{"compound": "C19H11F3FeO4", "space_group": "P-1", "method": "r2SCAN+rVV10", "average Fe Bader charge [e]": 0.95, "average H Bader charge [e]": 0.07, "average C Bader charge [e]": 0.26, "average O Bader charge [e]": -1.18, "average F Bader charge [e]": -0.68}
{"compound": "Ba2PuNbO6", "space_group": "C2/m", "method": "r2SCAN+U", "average Ba Bader charge [e]": 1.58, "average Pu Bader charge [e]": 2.08, "average Nb Bader charge [e]": 2.84, "average O Bader charge [e]": -1.35}
{"compound": "chromium nitride", "space_group": "P63/mmc", "method": "DFT-r2SCAN", "average Cr Bader charge [e]": 1.50, "average N Bader charge [e]": -1.50}
{"compound": "CrPt6Cu5", "space_group": "Immm", "method": "DFT-r2SCAN", "average Cr Bader charge [e]": 1.18, "average Pt Bader charge [e]": -0.51, "average Cu Bader charge [e]": 0.38}
{"compound": "MnIn2OsO8", "space_group": "Cmmm", "method": "r2SCAN+U", "average Mn Bader charge [e]": 1.85, "average In Bader charge [e]": 2.04, "average Os Bader charge [e]": 2.82, "average O Bader charge [e]": -1.09}
{"compound": "K6AlP3", "space_group": "P21/m", "method": "r2SCAN+rVV10", "average K Bader charge [e]": 0.73, "average Al Bader charge [e]": 1.90, "average P Bader charge [e]": -2.10}
{"compound": "Sc3Co2IrSn3", "space_group": "P-62m", "method": "DFT-r2SCAN", "average Sc Bader charge [e]": 1.53, "average Co Bader charge [e]": -1.04, "average Ir Bader charge [e]": -1.61, "average Sn Bader charge [e]": -0.30}
{"compound": "C28H24O4", "space_group": "P-1", "method": "r2SCAN+rVV10", "average C Bader charge [e]": 0.11, "average H Bader charge [e]": 0.06, "average O Bader charge [e]": -1.17}